- Ru(0001) with a quarter monolayer of atomic oxygen adsorbed at hcp hollows in a (2×2) arrangement, I atom (bonded to H, and to Ru of the surface) of intact adsorbed HI, coverage 0.99 per nm²: RPBE ΔSCF on r2SCAN+rVV10 geometries (remark: its lab check passed, but had no case like this; at best metastable, as a reacted form is lower) core-level I 3d5/2 binding energy (from the Fermi level, calibrated to one measured line) 620.74 eV
- hexagonal La2O3 (space group P-3m1), N on O's site next to N on O's site, charge +2, at a 6-fold site of O and a 4-fold site of O, Cs symmetry, local vibrational mode: the only one, mainly a stretch of N-N: r²SCAN (remark: its lab check passed, but had no case like this) isotope shift of the harmonic wavenumber (¹⁵N in place of ¹⁴N at both of the defect's N) -50.1 cm-1